atomic O adsorbed on W(110), with half a layer of O in threefold hollows (2×1), coverage 0.88 per nm²; r2SCAN+rVV10 (remark: a bond of the surface opens); shortest bond length between an O atom of the adsorbate and an W atom of the surface: 2.04 Å